We ran scalar-relativistic r²SCAN on the B + W system (two neutral atoms in free space) (spin-polarized (unrestricted), lowest state found) (remark: spin-contaminated, so the true ground state's may differ) and found that its net number of unpaired spins (1.3 Å apart) is 1, its net number of unpaired spins (1.4 Å apart) is 1 and its net number of unpaired spins (1.5 Å apart) is 1. When an isolated pair of neutral Tc and Os atoms (lowest electronic state found, spin-unrestricted) is calculated with scalar-relativistic CCSD(T) (remark: unlike r2SCAN's), the net number of unpaired spins (0.35 Å apart) is 3 and the net number of unpaired spins (0.4 Å apart) is 1. When an isolated pair of neutral F and Hf atoms (lowest electronic state found, spin-unrestricted) is calculated with scalar-relativistic PBE0 (remark: unlike r2SCAN's), the net number of unpaired spins (0.8 Å apart) is 3. We ran scalar-relativistic PBE0 on an isolated pair of neutral Tc and Ag atoms (lowest electronic state found, spin-unrestricted) (remark: unlike r2SCAN's) and found that its net number of unpaired spins (1.5 Å apart) is 2. When the Ru + Pt system (two neutral atoms in free space) (spin-polarized (unrestricted), lowest state found) is calculated with scalar-relativistic CCSD(T) (remark: unlike r2SCAN's), the net number of unpaired spins (1.4 Å apart) is 0.00 and the net number of unpaired spins (1.8 Å apart) is 2. We ran scalar-relativistic r²SCAN on the Sc + Tl system (two neutral atoms in free space) (spin-polarized (unrestricted), lowest state found) and found that its net number of unpaired spins (0.3 Å apart) is 2, its net number of unpaired spins (0.35 Å apart) is 2, its net number of unpaired spins (0.4 Å apart) is 2, its net number of unpaired spins (0.45 Å apart) is 2, its net number of unpaired spins (0.5 Å apart) is 2 and its net number of unpaired spins (0.6 Å apart) is 2. When the In + I system (two neutral atoms in free space) (spin-polarized (unrestricted), lowest state found) is calculated with scalar-relativistic r²SCAN, the net number of unpaired spins (0.8 Å apart) is 2, the net number of unpaired spins (0.9 Å apart) is 0.00, the net number of unpaired spins (1 Å apart) is 0.00, the net number of unpaired spins (1.1 Å apart) is 0.00, the net number of unpaired spins (1.2 Å apart) is 0.00 and the net number of unpaired spins (1.3 Å apart) is 0.00. We ran scalar-relativistic CCSD(T) on the C + Ti system (two neutral atoms in free space) (spin-polarized (unrestricted), lowest state found) (remark: unlike r2SCAN's) and found that its net number of unpaired spins (0.4 Å apart) is 2, its net number of unpaired spins (0.45 Å apart) is 2 and its net number of unpaired spins (0.5 Å apart) is 2. When the Li + Kr system (two neutral atoms in free space) (spin-polarized (unrestricted), lowest state found) is calculated with scalar-relativistic r²SCAN, the net number of unpaired spins (1.4 Å apart) is 1, the net number of unpaired spins (1.5 Å apart) is 1, the net number of unpaired spins (1.6 Å apart) is 1, the net number of unpaired spins (1.8 Å apart) is 1, the net number of unpaired spins (2 Å apart) is 1 and the net number of unpaired spins (2.2 Å apart) is 1. When the Mg + Mn system (two neutral atoms in free space) (spin-polarized (unrestricted), lowest state found) is calculated with scalar-relativistic LDA (remark: unlike r2SCAN's), the net number of unpaired spins (1.8 Å apart) is 3. We ran scalar-relativistic CCSD(T) on the Tc + Sb system (two neutral atoms in free space) (spin-polarized (unrestricted), lowest state found) (remark: unlike r2SCAN's) and found that its net number of unpaired spins (1.1 Å apart) is 0.00, its net number of unpaired spins (1.2 Å apart) is 0.00, its net number of unpaired spins (2.2 Å apart) is 2 and its net number of unpaired spins (2.4 Å apart) is 2. We ran scalar-relativistic Hartree-Fock on an isolated pair of neutral Au and Bi atoms (lowest electronic state found, spin-unrestricted) (remark: unlike r2SCAN's) and found that its net number of unpaired spins (0.6 Å apart) is 4. When an isolated pair of neutral Se and Ru atoms (lowest electronic state found, spin-unrestricted) is calculated with scalar-relativistic r²SCAN (remark: spin-contaminated, so the true ground state's may differ), the net number of unpaired spins (0.3 Å apart) is 2. We ran scalar-relativistic PBE0 on the Ag + Cd system (two neutral atoms in free space) (spin-polarized (unrestricted), lowest state found) (remark: unlike r2SCAN's) and found that its net number of unpaired spins (0.45 Å apart) is 1. We ran scalar-relativistic r²SCAN on the Ca + Cs system (two neutral atoms in free space) (spin-polarized (unrestricted), lowest state found) and found that its net number of unpaired spins (0.25 Å apart) is 1, its net number of unpaired spins (0.35 Å apart) is 3, its net number of unpaired spins (0.4 Å apart) is 1, its net number of unpaired spins (0.45 Å apart) is 1, its net number of unpaired spins (0.5 Å apart) is 1 and its net number of unpaired spins (0.6 Å apart) is 1. We ran scalar-relativistic r²SCAN on the F + Pb system (two neutral atoms in free space) (spin-polarized (unrestricted), lowest state found) and found that its net number of unpaired spins (0.7 Å apart) is 1, its net number of unpaired spins (0.8 Å apart) is 1, its net number of unpaired spins (0.9 Å apart) is 3, its net number of unpaired spins (1 Å apart) is 3, its net number of unpaired spins (1.1 Å apart) is 1 and its net number of unpaired spins (1.2 Å apart) is 1. When the Zr + Lu system (two neutral atoms in free space) (spin-polarized (unrestricted), lowest state found) is calculated with scalar-relativistic CCSD(T) (remark: unlike r2SCAN's), the net number of unpaired spins (1.6 Å apart) is 1 and the net number of unpaired spins (2.4 Å apart) is 1. When an isolated pair of neutral Mn and Se atoms (lowest electronic state found, spin-unrestricted) is calculated with scalar-relativistic MP2 (remark: unlike r2SCAN's), the net number of unpaired spins (1.2 Å apart) is 1, the net number of unpaired spins (1.3 Å apart) is 1 and the net number of unpaired spins (1.4 Å apart) is 1. When the F + Ta system (two neutral atoms in free space) (spin-polarized (unrestricted), lowest state found) is calculated with scalar-relativistic CCSD(T) (remark: unlike r2SCAN's), the net number of unpaired spins (1.5 Å apart) is 2. When an isolated pair of neutral O and Ge atoms (lowest electronic state found, spin-unrestricted) is calculated with scalar-relativistic r²SCAN, the net number of unpaired spins (0.15 Å apart) is 2, the net number of unpaired spins (0.2 Å apart) is 2, the net number of unpaired spins (0.25 Å apart) is 2, the net number of unpaired spins (0.3 Å apart) is 0.00, the net number of unpaired spins (0.35 Å apart) is 0.00 and the net number of unpaired spins (0.4 Å apart) is 0.00. We ran scalar-relativistic PBE0 on the Ti + Ge system (two neutral atoms in free space) (spin-polarized (unrestricted), lowest state found) (remark: unlike r2SCAN's) and found that its net number of unpaired spins (2 Å apart) is 2. When the Mn + Ta system (two neutral atoms in free space) (spin-polarized (unrestricted), lowest state found) is calculated with scalar-relativistic PBE0 (remark: unlike r2SCAN's), the net number of unpaired spins (0.7 Å apart) is 0.00. We ran scalar-relativistic PBE0 on the Xe + Bi system (two neutral atoms in free space) (spin-polarized (unrestricted), lowest state found) (remark: unlike r2SCAN's) and found that its net number of unpaired spins (0.7 Å apart) is 7, its net number of unpaired spins (0.8 Å apart) is 5, its net number of unpaired spins (0.9 Å apart) is 3 and its net number of unpaired spins (2.8 Å apart) is 1. When the S + Bi system (two neutral atoms in free space) (spin-polarized (unrestricted), lowest state found) is calculated with scalar-relativistic r²SCAN, the net number of unpaired spins (1.3 Å apart) is 1, the net number of unpaired spins (1.4 Å apart) is 1, the net number of unpaired spins (1.5 Å apart) is 1, the net number of unpaired spins (1.6 Å apart) is 1, the net number of unpaired spins (1.8 Å apart) is 1 and the net number of unpaired spins (2 Å apart) is 1. When an isolated pair of neutral V and Pt atoms (lowest electronic state found, spin-unrestricted) is calculated with scalar-relativistic r²SCAN, the net number of unpaired spins (0.3 Å apart) is 3, the net number of unpaired spins (0.35 Å apart) is 3, the net number of unpaired spins (0.4 Å apart) is 1, the net number of unpaired spins (0.45 Å apart) is 1, the net number of unpaired spins (0.5 Å apart) is 3 and the net number of unpaired spins (0.6 Å apart) is 5. We ran scalar-relativistic r²SCAN on the S + Sc system (two neutral atoms in free space) (spin-polarized (unrestricted), lowest state found) and found that its net number of unpaired spins (0.15 Å apart) is 1, its net number of unpaired spins (0.2 Å apart) is 1, its net number of unpaired spins (0.25 Å apart) is 1, its net number of unpaired spins (0.3 Å apart) is 3, its net number of unpaired spins (0.35 Å apart) is 3 and its net number of unpaired spins (0.4 Å apart) is 1. When the Cr + Br system (two neutral atoms in free space) (spin-polarized (unrestricted), lowest state found) is calculated with scalar-relativistic ωB97M-V (remark: unlike r2SCAN's), the net number of unpaired spins (1.2 Å apart) is 3, the net number of unpaired spins (1.3 Å apart) is 3, the net number of unpaired spins (1.4 Å apart) is 3 and the net number of unpaired spins (1.5 Å apart) is 3. When an isolated pair of neutral In and W atoms (lowest electronic state found, spin-unrestricted) is calculated with scalar-relativistic LDA (remark: unlike r2SCAN's), the net number of unpaired spins (1 Å apart) is 1. We ran scalar-relativistic MP2 on the Sc + Mn system (two neutral atoms in free space) (spin-polarized (unrestricted), lowest state found) (remark: less sure, as one determinant describes the pair poorly; unlike r2SCAN's) and found that its net number of unpaired spins (1.4 Å apart) is 0.00, its net number of unpaired spins (1.5 Å apart) is 0.00, its net number of unpaired spins (1.6 Å apart) is 0.00 and its net number of unpaired spins (1.8 Å apart) is 0.00. We ran scalar-relativistic PBE0 on the Se + Y system (two neutral atoms in free space) (spin-polarized (unrestricted), lowest state found) (remark: unlike r2SCAN's) and found that its net number of unpaired spins (1.5 Å apart) is 1. We ran scalar-relativistic Hartree-Fock on the Se + Mo system (two neutral atoms in free space) (spin-polarized (unrestricted), lowest state found) (remark: unlike r2SCAN's) and found that its net number of unpaired spins (0.3 Å apart) is 2, its net number of unpaired spins (0.6 Å apart) is 2, its net number of unpaired spins (0.8 Å apart) is 2, its net number of unpaired spins (0.9 Å apart) is 2, its net number of unpaired spins (1 Å apart) is 2 and its net number of unpaired spins (1.1 Å apart) is 2. We ran scalar-relativistic Hartree-Fock on the Li + Zr system (two neutral atoms in free space) (spin-polarized (unrestricted), lowest state found) (remark: unlike r2SCAN's) and found that its net number of unpaired spins (1.3 Å apart) is 3, its net number of unpaired spins (1.4 Å apart) is 3 and its net number of unpaired spins (1.5 Å apart) is 3.